DFT results

- InGaZnO4 (P2/m), N on O's site next to N on O's site, Ga and Zn ordered in rows, charge +1, Ci but nearly C2h symmetry, local vibrational mode: the 2nd highest of 3 found about its light atoms: r2SCAN (remark: its lab check passed, but had no case like this; the defect has a further local mode, which wasn't calculated) harmonic wavenumber 764 cm-1, harmonic wavenumber (¹⁵N in place of ¹⁴N at both of the defect's N) 750 cm-1
- 4H-SiC (P63mc), Pb on C's site, 4H polytype, hexagonal (h) C site, neutral, 1e20 defects/cm³: HSE06 (partly with r2SCAN force constants) + T-matrix and Boltzmann transport (remark: the same calculation in r2SCAN missed its lab check; from a small supercell, whose images affect the defect strongly) mean phonon-defect scattering rate from the mass change alone (2 THz) 6.0 ns⁻¹, mean phonon-defect scattering rate from the mass change alone (3 THz) 89 ns⁻¹, mean phonon-defect scattering rate from the mass change alone (4 THz) 910 ns⁻¹, mean phonon-defect scattering rate from the mass change alone (6 THz) 120 ns⁻¹, mean phonon-defect scattering rate from the mass change alone (8 THz) 62 ns⁻¹, mean phonon-defect scattering rate from the mass change alone (12 THz) 80 ns⁻¹